Calculated properties

1. cadmium hafnate (space group #161), R3 order with 100% unlike pairs: MACE-MPA-0 (machine-learned potential) cell volume per atom 13 Å3/atom
2. ScICl (space group P1), +0.75% biaxial strain in the (001) plane: r2SCAN+D3(BJ) cell volume per atom 30 Å3/atom